Relaxed structures from a DFT study of one Sc atom on free-standing monolayer 1H-WSe2 with two neighbouring Se vacancies in the upper face

They can include metastable forms and reference structures, such as a clean host or a free molecule. Learned potentials proposed many of the starting structures, and made any amorphous part.

A slab (ScSe52W27, net moment 1 μB), relaxed in r2SCAN+rVV10:
80
Lattice="14.8463 8.5715 0 -14.8463 8.5715 0 0 0 17" pbc="T T F"
Se -0.813 1.411 6.638
Se 0.88 15.67 6.566
Se -2.469 4.309 6.826
Se 0.851 4.321 6.817
Se -12.34 9.954 6.82
Se -0.794 12.843 6.845
Se 2.48 12.834 6.844
Se -2.495 15.687 6.75
Se -5.759 4.271 6.924
Se -7.415 7.146 6.941
Se 2.506 7.128 6.938
Se 9.09 7.13 6.946
Se -10.71 7.155 6.859
Se -4.124 7.153 6.933
Se -0.814 7.173 6.898
Se -2.47 10.012 6.93
Se 0.844 9.993 6.91
Se 4.153 9.978 6.937
Se 7.455 9.98 6.947
Se 10.74 9.982 6.863
Se 5.805 12.836 6.909
Se -4.11 12.854 6.94
Se 4.143 4.248 6.961
Se 5.796 7.118 6.975
Se -9.081 10.008 6.966
Se -5.775 10.006 6.971
Se -7.416 12.845 6.978
W -0.726 16.612 8.242
W 0.754 2.334 8.372
W -2.351 2.352 8.421
W -12.528 8.01 8.398
W 0.836 13.941 8.409
W -0.807 5.219 8.504
W 10.828 8.079 8.533
W 4.109 13.814 8.517
W -2.392 13.866 8.522
W -7.413 5.23 8.591
W -4.092 5.218 8.564
W 2.465 5.196 8.58
W 5.777 5.213 8.643
W -9.095 8.088 8.59
W -5.769 8.087 8.618
W -2.458 8.101 8.587
W 0.841 8.092 8.58
W 4.138 8.085 8.62
W 7.46 8.087 8.625
W -10.788 10.901 8.603
W -7.429 10.944 8.643
W 5.797 10.947 8.599
W 9.131 10.936 8.582
W -4.099 10.962 8.616
W -0.793 10.971 8.568
W 2.482 10.961 8.566
W -5.742 13.81 8.62
Se -2.391 4.2 10.169
Se 0.758 4.152 10.161
Se -5.736 4.273 10.241
Se -10.877 7.146 10.151
Se -0.807 7.103 10.217
Se -12.649 9.816 10.184
Se 0.844 10.012 10.24
Se 10.908 9.983 10.19
Se -4.026 12.907 10.242
Se 5.745 12.877 10.231
Se -0.723 12.975 10.163
Se 2.416 12.96 10.154
Se -2.202 15.832 10.154
Se 4.08 4.234 10.274
Se -7.446 7.128 10.266
Se -4.093 7.115 10.253
Se 2.465 7.107 10.256
Se 5.793 7.138 10.292
Se 9.177 7.164 10.252
Se -9.127 9.97 10.278
Se -5.752 9.995 10.287
Se -2.429 10.017 10.257
Se 4.125 10.021 10.259
Se 7.475 10.008 10.267
Se -7.397 12.855 10.302
Sc -0.655 1.137 10.434

A slab (ScSe52W27, net moment 1 μB), relaxed in r2SCAN+rVV10:
80
Lattice="14.8463 8.5715 0 -14.8463 8.5715 0 0 0 17" pbc="T T F"
Sc -0.833 16.655 5.876
Se -0.929 1.581 7.37
Se 0.907 15.548 7.374
Se 2.408 1.392 7.646
Se -2.546 4.366 7.646
Se 0.833 4.352 7.619
Se -10.661 7.119 7.619
Se 2.509 12.756 7.646
Se -5.8 4.301 7.743
Se -0.844 7.189 7.725
Se 12.465 7.199 7.702
Se 0.825 9.971 7.743
Se 10.673 10.041 7.669
Se -0.815 12.796 7.667
Se 5.803 12.819 7.726
Se 4.113 4.241 7.789
Se 7.422 4.286 7.821
Se 2.488 7.131 7.769
Se 5.782 7.107 7.808
Se 9.096 7.148 7.769
Se -7.427 7.162 7.769
Se -4.158 7.184 7.765
Se -9.118 10.014 7.789
Se -5.801 10.027 7.808
Se -2.502 10.011 7.766
Se 4.142 9.951 7.765
Se 7.418 9.972 7.767
Se -4.109 12.876 7.769
W 14.414 8.322 9.055
W -2.415 2.417 9.207
W 0.573 2.392 9.172
W -12.487 7.874 9.173
W 0.884 13.843 9.207
W -0.844 5.23 9.319
W -2.359 13.839 9.348
W 4.107 13.799 9.319
W 3.992 2.306 9.401
W -7.439 5.241 9.414
W 2.433 5.197 9.401
W -4.141 5.252 9.395
W -9.129 8.082 9.401
W -2.488 8.108 9.424
W 0.819 8.082 9.414
W 10.804 8.182 9.35
W 2.477 10.932 9.395
W 5.777 10.936 9.425
W -4.119 10.985 9.449
W -0.812 10.952 9.396
W 9.079 10.966 9.397
W 5.749 5.207 9.473
W 9.115 5.264 9.453
W -5.793 8.109 9.453
W 4.125 8.073 9.454
W 7.453 8.085 9.45
W -7.463 10.948 9.473
Se 12.801 7.391 10.814
Se 1.996 1.155 10.87
Se -2.429 4.213 10.985
Se 0.718 4.15 10.98
Se -10.892 7.12 10.981
Se -0.836 7.095 11.049
Se 10.876 10.055 10.99
Se 2.433 12.934 10.986
Se 5.726 12.873 11.05
Se -0.703 12.964 10.99
Se 4.031 4.196 11.09
Se -5.776 4.289 11.074
Se 7.436 4.294 11.124
Se -7.48 7.144 11.088
Se -4.125 7.133 11.095
Se 2.446 7.094 11.088
Se 5.784 7.128 11.123
Se 9.198 7.198 11.077
Se -9.198 9.966 11.09
Se -5.782 10.019 11.122
Se -2.455 10.025 11.093
Se 0.825 9.998 11.073
Se 4.114 10.005 11.095
Se 7.454 10.006 11.094
Se -4.013 12.94 11.076

A slab (ScSe52W27, net moment 1 μB), relaxed in r2SCAN+rVV10:
80
Lattice="14.8463 8.5715 0 -14.8463 8.5715 0 0 0 17" pbc="T T F"
Sc -12.244 8.204 5.924
Se -0.935 1.486 7.305
Se 0.734 15.571 7.263
Se 2.391 1.496 7.612
Se -2.528 4.346 7.6
Se 0.811 4.329 7.584
Se -10.657 7.093 7.575
Se 12.427 7.197 7.595
Se 10.698 10.031 7.625
Se -0.808 12.813 7.635
Se 2.501 12.759 7.577
Se -5.785 4.292 7.688
Se 4.126 4.262 7.744
Se 2.486 7.118 7.725
Se 9.103 7.147 7.721
Se -7.408 7.161 7.706
Se -4.141 7.181 7.709
Se -0.84 7.192 7.676
Se 4.146 9.943 7.711
Se -9.098 10.023 7.72
Se -2.49 10.022 7.716
Se 0.824 9.972 7.692
Se 7.436 9.964 7.715
Se 5.817 12.799 7.663
Se -4.097 12.89 7.719
Se 7.431 4.294 7.769
Se 5.791 7.11 7.76
Se -5.78 10.034 7.752
W 14.296 8.278 8.985
W -12.571 7.847 9.104
W -2.371 2.404 9.164
W 0.491 2.393 9.152
W 0.933 13.884 9.154
W -4.133 5.249 9.34
W -0.843 5.242 9.277
W -9.113 8.101 9.333
W 10.819 8.159 9.3
W 2.48 10.935 9.335
W 9.09 10.962 9.348
W 4.107 13.762 9.258
W -2.365 13.878 9.296
W -7.435 5.238 9.351
W 2.429 5.181 9.357
W 5.759 5.213 9.427
W -5.781 8.11 9.393
W -2.481 8.115 9.374
W 0.82 8.083 9.366
W 4.128 8.068 9.403
W 7.46 8.084 9.404
W -10.806 10.89 9.354
W -7.452 10.948 9.413
W 5.787 10.929 9.368
W -4.106 10.993 9.398
W -0.802 10.959 9.351
W -5.728 13.835 9.405
Se 2 1.153 10.789
Se 12.77 7.385 10.798
Se -2.427 4.214 10.938
Se -10.913 7.119 10.882
Se 10.889 10.048 10.936
Se 2.439 12.933 10.934
Se -0.686 12.991 10.924
Se 0.703 4.152 10.951
Se 4.042 4.197 11.045
Se -5.771 4.291 11.016
Se -7.477 7.144 11.022
Se -4.12 7.134 11.038
Se -0.835 7.107 11.006
Se 2.447 7.088 11.037
Se 9.202 7.195 11.03
Se -9.175 9.96 11.041
Se -2.447 10.033 11.045
Se 0.835 10.004 11.023
Se 4.117 10.005 11.037
Se 7.462 10.006 11.044
Se -4.004 12.947 11.024
Se 5.735 12.867 10.992
Se 5.789 7.131 11.076
Se -5.771 10.019 11.064
Se -7.402 12.861 11.074

A slab (ScSe52W27, net moment 1 μB), relaxed in r2SCAN+rVV10:
80
Lattice="14.8463 8.5715 0 -14.8463 8.5715 0 0 0 17" pbc="T T F"
Sc 0.898 0.522 5.942
Se -1.036 1.526 7.221
Se 0.802 15.487 7.221
Se 0.819 4.344 7.527
Se -10.676 7.112 7.527
Se 12.436 7.182 7.55
Se 2.491 1.44 7.597
Se -2.557 4.378 7.561
Se -0.848 7.199 7.644
Se 10.663 10.044 7.603
Se 2.511 12.743 7.561
Se -0.818 12.787 7.602
Se 5.808 12.812 7.644
Se -5.804 4.301 7.669
Se 4.136 4.269 7.711
Se 2.489 7.128 7.696
Se 5.793 7.115 7.739
Se 9.101 7.149 7.695
Se -7.431 7.166 7.696
Se -4.162 7.191 7.691
Se 4.145 9.946 7.691
Se -9.083 10.022 7.711
Se -5.79 10.034 7.739
Se -2.501 10.016 7.696
Se 0.821 9.969 7.669
Se 7.422 9.973 7.696
Se -4.107 12.882 7.695
Se 7.431 4.292 7.754
W 14.336 8.279 8.905
W -2.392 2.435 9.122
W 0.503 2.385 9.06
W -12.531 7.817 9.061
W 0.911 13.858 9.121
W -0.851 5.238 9.23
W 4.109 13.79 9.23
W 4.058 2.345 9.339
W -7.443 5.241 9.338
W 2.431 5.184 9.317
W -4.147 5.257 9.318
W -9.142 8.088 9.317
W 0.816 8.08 9.338
W 10.827 8.165 9.26
W -0.81 10.947 9.329
W 2.477 10.926 9.318
W 9.074 10.971 9.33
W -2.364 13.869 9.26
W 5.758 5.218 9.406
W 9.119 5.267 9.383
W -5.795 8.115 9.382
W -2.489 8.11 9.352
W 4.128 8.071 9.382
W 7.461 8.091 9.382
W 5.777 10.935 9.352
W -7.45 10.952 9.406
W -4.111 10.99 9.382
Se 1.998 1.155 10.719
Se 12.807 7.396 10.729
Se 0.701 4.122 10.881
Se -2.431 4.216 10.901
Se -10.928 7.12 10.881
Se 10.891 10.053 10.899
Se 2.434 12.933 10.901
Se -0.697 12.98 10.898
Se 4.035 4.216 11.026
Se -5.779 4.295 11.002
Se -7.494 7.148 11.007
Se -4.128 7.135 11.021
Se -0.837 7.091 10.973
Se 2.442 7.082 11.006
Se 9.215 7.206 10.999
Se -9.18 9.962 11.026
Se -2.452 10.025 11.027
Se 0.828 9.994 11.002
Se 4.113 10.003 11.021
Se 7.453 10.01 11.027
Se 5.721 12.876 10.973
Se -4.001 12.952 10.999
Se 7.445 4.3 11.058
Se 5.791 7.136 11.055
Se -5.773 10.022 11.055

A slab (ScSe52W27, net moment 1 μB), relaxed in r2SCAN+rVV10:
80
Lattice="14.8463 8.5715 0 -14.8463 8.5715 0 0 0 17" pbc="T T F"
Se -0.85 1.894 6.496
Se -2.725 15.541 6.754
Se -2.558 4.476 6.943
Se 10.656 10.082 6.942
Se 2.418 1.48 7.038
Se 0.86 4.411 7.013
Se 2.602 12.736 6.975
Se -0.88 12.766 6.996
Se -5.811 4.336 7.086
Se -10.697 7.134 7.061
Se 5.759 7.114 7.15
Se 8.996 7.14 7.073
Se -7.437 7.178 7.143
Se -4.175 7.221 7.123
Se -0.849 7.229 7.079
Se 2.484 7.152 7.129
Se 4.164 9.938 7.116
Se -2.508 10.012 7.14
Se 0.827 9.983 7.115
Se 7.401 9.993 7.098
Se -4.175 12.812 7.119
Se 5.797 12.849 7.116
Se 0.822 15.6 7.148
Se 4.119 4.279 7.153
Se 7.395 4.28 7.167
Se -9.111 10.014 7.166
Se -5.817 10.023 7.174
Sc 13.696 8.502 7.954
W -2.44 2.527 8.463
W 0.633 2.459 8.535
W 10.724 8.164 8.599
W 0.888 13.546 8.608
W -4.145 5.288 8.739
W -0.857 5.278 8.667
W -12.372 8.108 8.693
W 9.08 10.977 8.711
W -2.45 13.805 8.682
W 4.111 13.797 8.736
W 4.035 2.367 8.791
W 2.45 5.246 8.783
W 5.753 5.232 8.832
W -7.43 5.259 8.786
W 9.078 5.264 8.786
W -9.107 8.092 8.8
W -5.803 8.119 8.83
W -2.498 8.116 8.792
W 0.814 8.094 8.78
W 4.126 8.074 8.815
W 7.416 8.102 8.786
W 2.518 10.902 8.756
W 5.783 10.938 8.783
W -7.463 10.961 8.844
W -4.142 10.965 8.824
W -0.827 10.962 8.775
W 0.308 15.683 9.691
Se 12.6 7.317 10.169
Se 10.901 10.066 10.24
Se 2.152 1.411 10.341
Se -2.44 4.235 10.311
Se 0.7 4.214 10.338
Se -5.758 4.283 10.415
Se -10.832 7.134 10.418
Se -0.844 7.115 10.418
Se 9.169 7.22 10.388
Se 0.835 9.998 10.434
Se 7.475 10.02 10.431
Se 2.488 12.825 10.398
Se -4.075 12.926 10.427
Se -0.806 12.936 10.424
Se 5.758 12.864 10.428
Se 4.061 4.258 10.473
Se 7.433 4.315 10.487
Se -7.463 7.145 10.479
Se -4.132 7.139 10.462
Se 2.443 7.125 10.467
Se 5.788 7.145 10.484
Se -9.163 9.992 10.477
Se -5.796 10.022 10.504
Se -2.465 10.016 10.468
Se 4.144 9.985 10.464

A slab (ScSe52W27, net moment 1 μB), relaxed in r2SCAN+rVV10:
80
Lattice="14.8463 8.5715 0 -14.8463 8.5715 0 0 0 17" pbc="T T F"
Sc 0.271 0.334 6.299
Se -1.23 2.206 6.291
Se 1.06 15.229 6.877
Se 2.402 1.448 7.213
Se 4.152 4.341 7.203
Se 0.831 4.385 7.154
Se -2.639 4.565 7.186
Se -10.627 7.09 7.159
Se 12.579 7.28 7.17
Se -9.009 9.983 7.203
Se 10.651 10.06 7.197
Se -0.806 12.727 7.215
Se -5.82 4.321 7.333
Se 7.452 4.311 7.301
Se -7.414 7.15 7.342
Se -4.173 7.23 7.34
Se -0.836 7.239 7.279
Se 2.495 7.155 7.328
Se 5.808 7.153 7.337
Se 9.126 7.175 7.284
Se -5.758 10.029 7.324
Se -2.474 10.001 7.33
Se 0.86 9.965 7.347
Se 7.416 10.004 7.337
Se 2.56 12.667 7.273
Se 5.794 12.822 7.343
Se -4.083 12.883 7.27
Se 4.166 9.948 7.366
W 0.23 2.366 8.557
W -2.413 2.556 8.628
W -12.506 7.883 8.653
W -0.853 5.279 8.842
W 10.873 8.15 8.849
W -10.685 10.963 8.765
W 0.853 13.727 8.809
W -0.341 16.291 8.803
W 2.476 5.187 8.906
W 9.134 5.273 8.943
W -9.124 8.118 8.926
W -7.434 10.965 8.95
W 4.093 13.812 8.926
W -2.359 13.872 8.854
W 5.771 5.224 8.954
W -7.443 5.25 9.014
W -4.187 5.318 8.988
W -5.795 8.146 9.017
W -2.485 8.116 9.003
W 0.823 8.073 8.996
W 4.149 8.059 9.022
W 7.48 8.101 8.989
W -0.804 10.933 8.985
W 2.509 10.884 9.026
W 5.788 10.932 9.033
W -4.102 10.994 8.978
W 9.08 10.972 8.967
Se 0.941 0.656 10.351
Se 0.727 4.041 10.405
Se -2.431 4.244 10.503
Se -10.931 7.22 10.503
Se 10.971 10.067 10.456
Se -2.18 15.827 10.484
Se 4.056 4.161 10.558
Se 7.455 4.309 10.606
Se 2.463 7.044 10.637
Se -0.83 7.082 10.625
Se -7.498 7.188 10.646
Se 9.239 7.201 10.578
Se -9.189 10.02 10.562
Se -0.763 12.94 10.565
Se 2.439 12.902 10.599
Se -4.013 12.951 10.578
Se -5.779 4.286 10.668
Se 5.825 7.099 10.655
Se -4.144 7.183 10.686
Se -2.47 10.031 10.661
Se 0.827 9.967 10.68
Se 4.153 9.956 10.709
Se 7.489 9.989 10.673
Se -5.788 10.07 10.651
Se 5.72 12.889 10.654
